Co1 Ga1 La2 O6 (R-3), constrained to the La2InGaO6 lattice
functional: DFT (PBEsol)
net moment: 0.36 μB per atom

Ag1 In1 S1 Te1 (I2_12_12_1)
functional: PBEsol+D3(BJ)
volume: 27.4 Å³ per atom

TaBTe (R-3m)
functional: DFT (LDA)
density of states within about 0.2 eV of the Fermi level: 0.149 states/eV per atom

copper chromium diselenide (R3m), at a pressure of 15 GPa
functional: PBEsol+DMFT
largest lasting moment of a d shell in the paramagnet: 3.039 μB
largest instantaneous moment of a d shell: 3.297 μB

Cd1 Mg2 S4 Zn1 (I-42m)
functional: DFT (PBEsol)
birefringence (extraordinary less ordinary index): -0.038

Mo (Pm-3n)
functional: LDA (VWN)
density of states within about 0.2 eV of the Fermi level: 0.582 states/eV per atom

Ca1 Ga1 Ti1 Zn1 (F-43m)
functional: DFT (PBEsol)
density of states within about 0.2 eV of the Fermi level: 0.866 states/eV per atom
mean Fermi velocity: 2.343 10⁵ m/s
spin polarisation near the Fermi level: 25.92 %
shear modulus (Hill average): 29.53 GPa
Young's modulus (Hill average): 77.52 GPa
elastic constant C11: 86.82 GPa

K3RbBr4 (Cmmm)
functional: r²SCAN+D4
lowest optical phonon at the zone centre (negative if imaginary): 38.36 cm⁻¹
mean electronic relative permittivity: 2.450
long-wavelength refractive index (mean over directions): 1.565

Ba2 Mg2 O2 Se1 Te1 (P3m1)
functional: HISS
calculated band gap: 3.36 eV

Ag1 Si1 Zn5 (P4/mmm)
functional: PET-OMat-S (machine-learned potential)
elastic constant C44: 24.10 GPa
Poisson's ratio (Hill average): 0.369
longitudinal speed of sound in a polycrystal: 3.878 km/s
transverse speed of sound in a polycrystal: 1.768 km/s
elastic Debye temperature: 233.9 K

ZrMgSi (P-6m2)
functional: WC
density of states within about 0.2 eV of the Fermi level: 0.306 states/eV per atom
mean Fermi velocity: 4.081 10⁵ m/s

Bi2Te2O7 (C2/m)
functional: hybrid DFT (HSE06)
lattice constant a: 8.084 Å
lattice constant b: 8.043 Å
lattice constant c: 6.029 Å
density: 6.730 g/cm³
mean distance to the nearest neighbour: 1.998 Å
β of the conventional cell: 98.72 °